crystal	space group	case	functional	remark	anisotropic component (A∥ − A_iso)/2 of the ⁹¹Zr hyperfine tensor [MHz]
monoclinic ZrO2	P21/c	Sc on Zr's site next to interstitial H, charge -1, spin 1/2, about C1 symmetry, nucleus: Zr with 7 O at 2.04 to 2.29 Å, 3.39 Å from the atom with the most spin	PBEsol on HSE06 geometries	hardly checked against measurements for such a metal; this charge is never the stable one; the orbital term is left out, and may be large; the isotropic part lacks core polarization	-2.12
HfZrO4	Pc	La on Hf's site next to Sc on Hf's site, polar orthorhombic phase, Hf and Zr in alternate (001) planes, charge -1, spin 1/2, about C1 symmetry, nucleus: Zr with 7 O at 2.02 to 2.29 Å, 2.09 Å from the atom with the most spin	PBEsol on HSE06 geometries	this charge is never the stable one; the isotropic part lacks core polarization	0.50